Calculated properties

Task: estimate the rev-vdW-DF2 result for AlCl3 adsorbed on Al/Ni-terminated NiAl(110) precovered with 1.2 iPr-amd per nm² (1.64 nm² cell, iPr-amd: N,N'-diisopropylacetamidinate).
Answer: minimum adsorbate–surface Al–Ni distance 2.34 Å, shortest bond from adsorbate Al to surface Al 3.04 Å, minimum adsorbate–surface Cl–Al distance 2.60 Å and largest Al-Cl bond length inside the adsorbate 2.27 Å